Computed values

crystal, symmetry, system, functional, result
Cd1 Hg3 S8 Zn4, "P3m1, no. 156", -, DFT-HSE06, calculated Eg^dir 1.298 eV
Co1 N1, "P-6m2, no. 187", -, MACE-MPA-0 (machine-learned potential), total energy per atom referenced to the zinc-blende (B3) structure 269.8 meV per atom
Fe3Ni, Cmmm, -, MACE-MPA-0 (machine-learned potential), Hill-averaged shear modulus GH 69.13 GPa; Young's modulus (Voigt–Reuss–Hill average) 185.4 GPa; total energy with respect to the R-3m structure -22.92 meV per atom; Poisson's ratio (Voigt–Reuss–Hill average) 0.341; isotropic aggregate VP 5.995 km/s; transverse acoustic velocity vT in polycrystalline form 2.948 km/s
Ba1 Ca1 Nb1 O6 Ta1, "F-43m, no. 216", -, SCAN+rVV10, atomic volume 13 Å3/atom
Ni3N, P6322, -3% uniaxial strain along [11-20], DFT-PBEsol, mean density of states in a window of roughly ±0.2 eV centred on EF 0.588 states/eV per atom; E_strained − E_unstrained 5.576 meV per atom; applied uniaxial stress (σ > 0 for tension) -6.137 GPa
Be1 Hg3 Se1 Te3, "Amm2, no. 38", pressure: 2 GPa, DFT-HSE06, calculated Eg^dir 0.624 eV; median optical excitation energy 4.130 eV
Fe2 Ge2 La3, "Immm, no. 71", -, HSE03+SOC, calculated VBM–CBM gap 0.0 eV
CdZn4S2Se3, Imm2, -2% biaxial strain in the (100) plane, DFT-HSE06, calculated VBM–CBM gap 2.3 eV